First-principles data

Compound; System; Method; Result
AlN (wurtzite), Sc content 16.7% of cation sites; (0001) film at -2% biaxial strain, one quasi-random Al40Sc8N48 cell; r2SCAN+rVV10; "mean Bader charge on Al atoms 2.50 e; mean Bader charge on Sc atoms 1.87 e; mean Bader charge on N atoms -2.39 e"
cation-deficient wurtzite AlN with 2.08% of cation sites vacant to compensate Zr on 6.25% of cation sites; (0001) film at +1% biaxial strain, one quasi-random Al44Zr3N48 cell; r2SCAN+rVV10; "mean Bader charge on Al atoms 2.50 e; mean Bader charge on Zr atoms 2.32 e; mean Bader charge on N atoms -2.43 e"